- amorphous In-Ga-Zn oxide (In:Ga:Zn = 3:2:1), O atom (bonded to 2 In and 2 Ga at 1.88 to 2.39 Å), defect-free, quenched sample 4: r2SCAN (remark: such values missed their lab check; a learned potential made the glass) quadrupole coupling C_Q of ¹⁷O -2.38 MHz, field-gradient asymmetry η 0.60
- amorphous indium zinc oxide with an atomic In:Zn ratio of 1:3, O atom (bonded to 4 Zn; 3.08 Å from the defect) at interstitial H (charge +1; as a hydroxyl; nearest metals Zn at 2.4 Å, Zn at 2.5 Å, In at 2.6 Å, In at 2.9 Å and Zn at 2.9 Å): LAK on r2SCAN geometries (remark: such values missed their lab check; a learned potential made the glass; includes a lasting rearrangement of the glass; the sign means little, as η is near 1) quadrupole coupling C_Q of ¹⁷O -1.41 MHz